First-principles data

At the DFT-r2SCAN level, SrNbSi2O7 (space group #5) shows a conduction-band effective mass at 17° from the normal to the (001) plane of 3.7 mₑ, an electron effective mass m_e* along the b direction of 6.2 mₑ and a conduction-band effective mass at 17° from the a axis of 16 mₑ.

According to r2SCAN+rVV10, CsTlHgBr4 (space group #11) has an electron effective mass m_e* along the b direction of 0.58 mₑ, an electron m* (∥ c) of 1.0 mₑ and an electron effective mass perpendicular to the bc plane of 3.5 mₑ.

According to r2SCAN+rVV10, KPbCuCl6 (space group C2) has an electron effective mass m_e* along the b direction of 9.2 mₑ, a m_e* at 11° from [101] of 12 mₑ and a m_e* at 7° from [10−1] of 27 mₑ.

According to DFT-r2SCAN, Cs2PtH4 (space group P42/mnm) has a conduction-band effective mass parallel to the ab plane of 1.5 mₑ and an electron m* (∥ c) of 1.9 mₑ.

At the DFT-r2SCAN level, Rb2IClF6 (space group #1) shows a m_e* along a of 1.9 mₑ and a conduction-band effective mass 18° off the ac-plane normal of 40 mₑ.

At the r2SCAN+rVV10 level, Na2PaSb2Se6 (space group C2/m) shows a m_e* along a of 0.69 mₑ, an electron effective mass m_e* along the b direction of 1.1 mₑ and an out-of-plane (⊥ ab) electron effective mass m* of 7.0 mₑ.

According to r2SCAN+rVV10, BaH2At (space group Fmmm) has a m_e* along a of 0.42 mₑ, an electron effective mass m_e* along the b direction of 0.43 mₑ and an electron m* (∥ c) of 11 mₑ.

At the r2SCAN+rVV10 level, Cs6AuI2Br3 (space group #12) shows an electron m* (∥ c) of 0.52 mₑ, an electron effective mass m_e* along the b direction of 0.57 mₑ and an electron effective mass perpendicular to the bc plane of 23 mₑ.